Computed values

At the HLE17 level, RuRh2In3 (space group #139) (ordered, space group I4/mmm, 56% unlike pairs) (remark: doubtful: the average over energy may be far from the value at the Fermi level itself, and can even change the other way) shows a D(E) averaged from about 0.4 eV below to about 0.4 eV above E_F of 0.325 states/eV per atom.

According to r2SCAN+D3(BJ), C10H6Br2AgAt4N2 (space group P-1) (at 1 GPa) (remark: doubtful: the average over energy may be far from the value at the Fermi level itself, and can even change the other way) has a D(E) averaged from about 0.4 eV below to about 0.4 eV above E_F of 0.135 states/eV per atom.

At the hybrid DFT (HSE06) level, Sc2Pt9Ga (space group P4/mmm) shows a D(E) averaged from about 0.4 eV below to about 0.4 eV above E_F of 0.499 states/eV per atom, a G_VRH of 87.35 GPa, a Young's modulus (Voigt–Reuss–Hill average) of 232.2 GPa, an elastic stiffness constant C11 of 314.8 GPa, an elastic stiffness constant C12 of 181.0 GPa and an elastic stiffness constant C13 of 182.8 GPa.

At the DFT (r2SCAN) level, ordered Ge2.5Si2.5C (space group #8) (uniaxial strain ∥ [010]: +0.8%) shows a D(E) averaged from about 0.4 eV below to about 0.4 eV above E_F of 0.104 states/eV per atom, a strain energy E_s of 0.456 meV/atom and an axial stress under uniaxial loading (tensile positive) of 1.223 GPa.

According to DFT (LDA), IrAl2BiO8 (space group #65) has a D(E) averaged from about 0.4 eV below to about 0.4 eV above E_F of 0.339 states/eV per atom, a spin polarization P close to the Fermi level of 2.40 % and a largest atomic spin magnetic moment of 0.296 Bohr magnetons.

At the r2SCAN+SOC level, W7Co6 (space group #166) (+2.4% isotropic strain within the (10-10) plane) shows a D(E) averaged from about 0.4 eV below to about 0.4 eV above E_F of 0.865 states/eV per atom.

At the rev-vdW-DF2 level, NbMo3Se6Te2 (space group P3m1) (at 6 GPa) shows a D(E) averaged from about 0.4 eV below to about 0.4 eV above E_F of 0.314 states/eV per atom.

According to DFT (LDA), IrNi3Ag6Al2 (space group #156) has a D(E) averaged from about 0.4 eV below to about 0.4 eV above E_F of 0.636 states/eV per atom.

At the DFT (PBEsol) level, TiNiAl4 (space group #22) shows a D(E) averaged from about 0.4 eV below to about 0.4 eV above E_F of 0.749 states/eV per atom.

At the hybrid DFT (HSE06) level, ordered Hf0.6Ti0.4Se1.8Te0.2 (space group #156) (under 4.5 GPa) shows a D(E) averaged from about 0.4 eV below to about 0.4 eV above E_F of 0.148 states/eV per atom.

According to DFT (LDA), HgSnBi2 (space group P42/mmc) has a D(E) averaged from about 0.4 eV below to about 0.4 eV above E_F of 0.537 states/eV per atom.

According to hybrid DFT (HSE06), Ga3Al5N7P (space group #156) ([1-100], [0001] shear strain component = +1.5%) has a D(E) averaged from about 0.4 eV below to about 0.4 eV above E_F of 0.043 states/eV per atom.

According to DFT (PBEsol), BaIn2 (space group #191) (remark: doubtful) has a D(E) averaged from about 0.4 eV below to about 0.4 eV above E_F of 0.679 states/eV per atom.

At the DFT (LDA) level, TiRuBi2O8 (space group Amm2) shows a D(E) averaged from about 0.4 eV below to about 0.4 eV above E_F of 0.382 states/eV per atom.

At the DFT (PBEsol) level, NbCoGe (space group #62) (uniaxial strain ∥ [001]: +2.25%, transverse dimensions constant) shows a D(E) averaged from about 0.4 eV below to about 0.4 eV above E_F of 0.646 states/eV per atom, a strain energy E_s of 7.237 meV/atom and an axial stress under uniaxial loading (tensile positive) of 7.511 GPa.

At the r2SCAN+rVV10+SOC level, Ru4CoIr7 (space group #5) (uniaxial strain ∥ [010]: -3.6%) shows a D(E) averaged from about 0.4 eV below to about 0.4 eV above E_F of 0.938 states/eV per atom.